According to rev-vdW-DF2//r2SCAN+rVV10, the reaction O-[C6H15Si]* + MoCl5 → O-MoCl4* + [C6H15Si]Cl at a full inhibitor layer of butyl(dimethylamino)dimethylsilane (bound by SiMe2(nBu)(NMe2) + H* → SiC6H15* + C2H7N; 2.7 per nm²) on amorphous Al₂O₃ with 7.2 OH per 100 Å² of surface (cell footprint 1.11 nm²) (remark: not checked against measurements; one patch of a glass that a learned potential made; the slab has a lower form) has an energy of the adsorbed products relative to the separated reactants of 0.05 eV.

According to RPBE//rev-vdW-DF2, surface decomposition of Rh(PF₃)* to Rh* + PF₃* over Rh(111) has a forward barrier E_a,fwd, referenced to the adsorbed reactant of 0.32 eV.

At the r2SCAN level, the Σ = 57 (558)/[11̄0] symmetrical tilt boundary in BCC tantalum (remark: not checked against measurements; may depend on the cell's size) shows an ideal fracture energy referenced to plain, relaxed crystal surfaces of 4.83 J m-2.

At the ωB97M-V//ωB97X-D3(BJ) level, the gas-phase dissociation TeH(tBu)⁻ (in loosely held pieces) → Te(tBu) + H⁻ (remark: not checked against measurements) shows a ΔE_diss(0 K) of 2.18 eV.

At the HSE06-D3(BJ)//r2SCAN+rVV10 level, the etch step (*O)Si(OH)3 + H2O(g) → *OH + Si(OH)4(g) (H2O breaking the last Si-O back bond; once the site has reacted with 2 H2O) on SiO₂(101) surface in the α-cristobalite phase with a silanol number of 4.9 OH/nm² (single silanols) (computational cell spanning 1.63 nm² in the surface plane) (remark: not checked against measurements) shows a reactant adsorption energy (negative if bound) of -0.78 eV, an E_rxn (non-interacting products minus non-interacting reactants) of 0.80 eV, a rxn energy (sep. reactants → sep. products, best site found) of 0.70 eV, an adsorbed product complex energy with respect to the isolated reactants of -0.31 eV and an E_des of the gaseous product of 1.11 eV.

At the r2SCAN ΔSCF level, a tin–vacancy defect pair (SnHf–VO) in baddeleyite-type HfO₂ (charge 0, on the O site with 3 Hf at 2.04 to 2.14 Å, atom: Sn with 5 O at 2.12 to 2.38 Å, part of the defect) (remark: such values missed their lab check, which had only other elements) shows a Sn 3d binding energy minus that of tin substituting for hafnium in charge state 0 of -0.74 eV, a Sn 3d BE shift due to initial-state effects, relative to the Sn-on-Hf defect at q = 0 of -0.43 eV and a final-state relaxation contribution to the Sn 3d BE shift (reference: Sn on the Hf sublattice at charge 0) of -0.31 eV.

At the r2SCAN level, a free-standing 2.33 nm thick (110) film of IrAl in Pm-3m (11 atomic layers) (remark: this method missed its lab check on elements' work functions) shows a workfunction ϕ of 5.11 eV.

At the LAK + Boltzmann transport level, CsCl-structured RuAl(110) dosed with 4.0 O atoms per nm² at random positions and annealed (averaged over 2 configurations, surface cell area 101 Å²) (remark: the same calculation in r2SCAN missed its lab check on pure metals) shows a diffuse scattering fraction 1 - p (0 for specular scattering) of 0.754, a dρ/d(1/t) per surface in the thick-film limit, averaged over transport directions of 8.25 μΩ cm nm, a (ρ − ρ_bulk)·d per surface of a thick film, current parallel to [001] of 4.06 μΩ cm nm and a (ρ − ρ_bulk)·d per surface of a thick film, current parallel to [11̄0] of 12.45 μΩ cm nm.

According to r2SCAN+rVV10, H2 adsorbed on a full inhibitor layer of butylphosphonic acid (bound by BuPO3H2 + OH* → PC4H10O3* + H2O; 4.7 per nm²) on amorphous Ta₂O₅ with 4.7 OH per 100 Å² of surface (cell footprint 1.27 nm²) (remark: one patch of a glass that a learned potential made; the reference surface relaxed to a lower form; the slab has a lower form) has a shortest distance from the molecule's H to the surface's O of 2.50 Å and a Bader net charge of the adsorbate of 0.00 e.

According to r2SCAN, fluorine substituting for oxygen in amorphous indium gallium zinc oxide (In:Ga:Zn = 1:3:2) (in place of an O atom that had three Ga nearest neighbors at 1.85, 1.87 and 1.89 Å) (remark: a learned potential made the glass; not checked against measurements; one site in one model) has an O-vacancy filling reaction energy vs. ½F₂ (q_empty = 0, q_filled = +1, E_F at CBM, favorable below zero) of -3.62 eV and an O-vacancy filling reaction energy vs. ½F₂ (q_empty = +2, q_filled = +1, E_F at CBM, favorable below zero) of -2.98 eV.

According to CCSD(T)//PBE0-D3(BJ), the gas-phase reaction RhCp(CO)(PF3) → RhCp(PF3) + CO (remark: not checked against measurements; a ground state's spin is unsure) has a bond dissociation energy at 298 K (as an enthalpy) of 236.7 kJ mol⁻¹.

At the scalar-relativistic PBE0 level, a neutral Rh atom interacting with a neutral I atom in vacuum (lowest state found, impact parameter b = 0, vs. E_cm) (remark: not checked against measurements) shows a distance of closest approach r_0 at E = 1000 eV of 0.717 Å and a distance of closest approach r_0 at E = 3000 eV of 0.518 Å.

According to PBEsol + Landauer transport, the (212) TB in NiSi (MnP structure) (remark: the same calculation in r2SCAN missed its lab check on pure metals' clean boundaries) has a resistance-area product of 1.60 fΩ m², an electron reflection coefficient R (mean) of 50.2 % and a Landauer conductance per unit area of 0.3138 ×10¹⁵ S/m².

According to r2SCAN, fluorine as an impurity at the asymmetrical 70° (10 6̄ 4̄ 1)//(8 6̄ 2̄ 9̄) boundary in h.c.p. ruthenium (lowest-energy configuration from the search, coverage 7.94 nm⁻²) (remark: not checked against measurements; the solute changed the boundary's structure; a lower structure may exist) has an E_seg relative to the most stable site in bulk Ru, averaged per solute atom (negative if bound) of -3.75 eV.

At the B2GP-PLYP-D3(BJ)//ωB97X-D3(BJ) level, gaseous Sn(CH2SiMe3)Cl3 (name: trichloro(trimethylsilylmethyl)tin) (remark: not checked against measurements; the ion is at best metastable) shows an adiabatic IE of 9.53 eV.

At the LC-ωPBE-D3(BJ)/SMD//B3LYP-D4 level, the Zn-O bond-breaking reaction between HCl and Zn(OH)(H₂O)₂-OZn(OH)(H₂O)₂ in water (model cluster for oxides of In, Ga, Zn or Sn, including IGZO and ITO) (extra explicit H2O: 3, etchant: 1 mol/L, preassociated, pathway: metal binds incoming ligand first) (remark: this method missed its lab check; the metal has fewer neighbors than in many solids, so may react far more easily than its film; the metal may hold too few waters; ωB97M-V's barriers on metals are below measured ones; forms with a further bridge, which can be much lower, were left out) shows an activation free energy at 25 °C (largest rise from the reactants or any earlier minimum) of 47.5 kJ mol⁻¹ and a log10 of the pseudo-first-order Eyring rate constant per bond in s⁻¹ at 25 °C and 1 mol/L preassociated etchant of 4.5.

At the ωB97M-V//ωB97X-D3(BJ) level, the gas-phase dissociation AlF3(CO) → AlF2(CO) + F (remark: not checked against measurements) shows a BDE at 0 K of 6.89 eV.

According to RPBE on r2SCAN+rVV10 geometries, a shorted capacitor of polar (Pca21) ZrO2 (111) between Ru(0001) electrodes (6 cation planes thick, hcp Ru strained to fit the film, abrupt single-domain model, polarization counted from cubic fluorite) (remark: the same calculation in HSE06 missed its lab check) has an E_C − E_F at the interface that the polarisation points away from of 1.44 eV, an electron SBH at the interface on the head side of the polarization vector of 1.64 eV, a p-type Schottky barrier with polarisation pointing away from the interface of 2.47 eV and a hole barrier Φ_h at the interface with positive bound polarization charge of 2.27 eV.

According to HSE06, hydrogen diffusing interstitially in InGaZnO₄ in P2/m, #10 (with its cations ordered, path: the lowest for long-range travel along one line, charge +1) (remark: a rival form or path lies close; not checked against measurements) has a migration volume ΔV_m = ∂E_m/∂P of -0.2 Å3, a rate of change of the diffusion barrier with equibiaxial tensile strain in the (001) plane of 48 meV/% and a strain coefficient of the migration energy under uniaxial tension along [100] of 25 meV/%.

At the r2SCAN+rVV10 level, the reaction B-N + HF → B-F + H-N of one molecule with one B-N bond in H-containing amorphous SiBCN (8 at.% H, simulated as Si₂₈B₂₄N₅₄C₈H₁₀) (at one representative 1.51 Å bond, attacked B coordinated to 2 N and 1 C, leaving N coordinated to 1 B and 2 Si at 124° and 140° to that bond) (remark: not checked against measurements; the glass is a bond-switching model; this glass's gap and easiest reactions may be those of defects) shows an initial-state energy (molecule next to the bond) referenced to the free gas and the bare glass of 0.24 eV.

According to r2SCAN+rVV10 with PBEsol's Born charges and ε∞, Si-doped rutile TiO₂ (1 Si replacing Ti in 8 formula units) ((001) film at +2% biaxial strain, space group C2, the ideal rutile cell's axes a ≤ b, single domain at 0 K and fixed strain) (remark: this method missed its lab check; functionals disagree on how polar it is; the cell is polar, so this may be a frozen ferroelectric's response; undoped rutile TiO2 comes out much too soft) has a smallest principal component of the static permittivity tensor of 69.3, a middle eigenvalue of the static dielectric tensor of 94.5 and a largest principal zero-frequency dielectric constant of 104.

According to r2SCAN+rVV10, Hf(MeCp)2Me(OMe) adsorbed on W(110), with half a layer of O in threefold hollows (2×1) (0.59 intact molecules per nm²) (remark: not checked against measurements; at best metastable, as a reacted form is lower in r2SCAN+rVV10) has an adsorption energy (negative if bound) of -1.61 eV.

At the HSE06 on r2SCAN geometries level, an O atom (neighbours Zn at 1.92 Å (which has 3 O), Zn at 1.93 Å (3 O), Zn at 1.93 Å (4 O), Zn at 2.28 Å (4 O); 3.29 Å from the defect) at an O vacancy (charge +1; the missing O was bonded to 4 Zn; nearest metals Zn at 1.8 Å, Zn at 2.3 Å, Zn at 2.5 Å, Zn at 2.7 Å and Zn at 3.1 Å) in non-crystalline Ga-Zn oxide of metal composition Ga:Zn = 1:5 (remark: not checked against measurements; a learned potential made the glass; it may ionize in a larger cell; this form is never the stable one in HSE06) shows an A_iso(¹⁷O) of -39.3 MHz, a principal value of A(¹⁷O) with the smallest magnitude of -32.9 MHz, a ¹⁷O hyperfine coupling A_yy (intermediate-magnitude principal value) of -33.2 MHz and a largest-magnitude ¹⁷O A-tensor principal component of -51.8 MHz.

At the PBEsol level, ZrO₂:Ti (Pca2₁, Ti on 18.8% of cation sites) (fully relaxed at zero stress, one Zr₂₆Ti₆O₆₄ special quasirandom structure, uniform switching path that exchanges the polar and spacer layers) (remark: the same calculation in r2SCAN+rVV10 missed its lab check; another path to the same state is lower; real films switch at far lower fields) shows an ideal coercive field from the steepest point of the switching energy profile, forward of 8.1 MV/cm and a backward intrinsic coercive field (maximum-slope estimate from the switching path) of 11.5 MV/cm.

According to HSE06 + transition-state theory with a kT/h prefactor, O vacancy near the amorphous Al₂O₃/amorphous InGaZnO₄ interface (6.4 Å into the amorphous InGaZnO4 from interface 1, total charge +2, reaction: H in the O vacancy + H on a nearby anion → the vacancy + H2) (remark: one path at one site in one model; may include a change elsewhere in the stack; not checked against measurements) has a log10(k_f/s⁻¹) with zero-point energy correction at 125 °C of 7.3, a log10(k_f/s⁻¹) with zero-point energy correction at 400 °C of 9.8, a log10 of the ZPE-corrected reverse rate constant in s⁻¹ at 125 °C of 7.8 and a log10 of the ZPE-corrected reverse rate constant in s⁻¹ at 400 °C of 10.1.

At the LAK on r2SCAN geometries level, an O atom (bonded to 1 In, 1 Ga and 1 Zn at 1.85 to 2.06 Å) in amorphous 3:1:2 indium-gallium-zinc oxide (pristine, quenched model 3) (remark: such values missed their lab check; a learned potential made the glass) shows a ¹⁷O quadrupolar coupling constant C_Q of 4.74 MHz.

According to DD-PBE0, one H2O molecule incorporated in a-In₂O₃ (intact or as two OH groups) (at a site beside a void where it rests at charge 0 as two hydroxyls, with O bonded to In at 2.15 Å, In at 2.17 Å, In at 2.19 Å, and O bonded to In at 2.14 Å, In at 2.17 Å) (remark: a learned potential made the glass; not checked against measurements, and a related check on crystals missed; one site in one model) has an energy of the hydroxyl pair with respect to the undissociated molecule of -0.96 eV.

At the RPBE on r2SCAN+rVV10 geometries level, a shorted capacitor of wurtzite ZnO (0001) between O-ended RuO2(101) electrodes (8 cation planes thick, rutile RuO2 strained to fit the film, abrupt single-domain model) (remark: the same calculation in HSE06 missed its lab check; carriers spilled into the film in r2SCAN+rVV10, so barriers and fields reflect a pinned band edge, not the interface) shows an E_C − E_F at the interface that the polarisation points away from of 0.69 eV, an electron SBH at the interface on the head side of the polarization vector of -0.44 eV, a p-type Schottky barrier with polarisation pointing away from the interface of 0.23 eV and a hole barrier Φ_h at the interface with positive bound polarization charge of 1.37 eV.

According to rev-vdW-DF2, NH₃ on Mo(110) with 8.0 preadsorbed O atoms per nm² (1.12 nm² of surface per periodic cell) (remark: this method missed its lab check on clean surfaces) has an adsorption energy E_ads (negative = bound) of -1.16 eV and an adsorption energy difference from the bare surface (positive if weaker) of -0.04 eV.

At the detailed balance with unit sticking on r2SCAN+rVV10//rev-vdW-DF2 level, NH₃(ads) on IrSi(011) (b < a < c setting) with outermost Si layer (remark: the same calculation in rev-vdW-DF2 missed its lab check on binding energies) shows a common logarithm of the desorption rate coefficient k_des in s⁻¹ at 200 °C of 0.7, a common logarithm of the desorption rate coefficient k_des in s⁻¹ at 300 °C of 3.3 and a common logarithm of the desorption rate coefficient k_des in s⁻¹ at 400 °C of 5.0.

According to ωB97M-V//ωB97X-D3(BJ), the gas-phase dissociative electron attachment e⁻ + SnH2(NH2) → SnH(NH2)⁻ + H (remark: not checked against measurements) has a thermodynamic energy threshold E_thr at 0 K of 1.00 eV.

At the B3LYP-D4/C-PCM with no outer waters level, the singly charged C₂H₉N₂ cation in the aqueous phase (singlet, protonated at amine N; ligand, in any protonation state: ethylenediamine) shows a N–H bond length for the most positively charged H of 1.028 Å and a vibrational zero-point energy of 327.8 kJ mol⁻¹.